GGA-PBEsol predicts that a neutral Fe vacancy in FeCo4Al3 (P4/mmm, #123) (cell size N_atoms = 32) has a mean outward shift of the defect site's first shell of neighbours of -0.044 Å and a largest shift of a host atom of 0.081 Å. N12 predicts that Sr3Fe2SnO9 (P-3, #147) has a density of states within about 0.4 eV of the Fermi level of 0.319 states/eV per atom, a spin polarisation near the Fermi level of -28.82 % and a largest spin moment on one atom of 2.686 μB. r2SCAN meta-GGA predicts that Rh substituting for Co in Heusler TiCo2Al (Fm-3m) (1 in 16) has a lattice constant a of 5.822 Å, a mean distance from the doped site to its 8 nearest neighbours of 2.563 Å and a change in volume per atom of 1.200 %. r2SCAN meta-GGA predicts that a neutral Al vacancy in NiGa2Al (P2_1/m, #11) (cell size N_atoms = 24) has a density of states within about 0.4 eV of the Fermi level of 0.298 states/eV per atom. HSE06 hybrid DFT gives La2Pd5Pt3Al6 (Pm, #6) a density of states within about 0.4 eV of the Fermi level of 0.353 states/eV per atom. r2SCAN meta-GGA gives In2AlGa3As4Sb2 (P1, #1) a density of 5.259 g/cm³, a mean distance to the nearest neighbour of 2.517 Å, a lattice constant a of 7.284 Å, a lattice constant b of 7.311 Å, a lattice constant c of 7.320 Å and a mean distance from Al to its 4 nearest neighbours of 2.532 Å. HSE06 hybrid DFT predicts that Se incorporated on the Sb sublattice (site 2 of 8) in In3AlSb4 (R3m, #160) (doped with 12.5% selenium) has a calculated gap between filled and empty levels of 0.000 eV. OFR2 predicts that Sn substituting for Al (next to 11 Al and 1 Ni) in NiAl8 (I4/mmm) (1 in 24) (remark: doubtful: it includes the strain energy of another functional's geometry) has a substitution energy of 0.96 eV.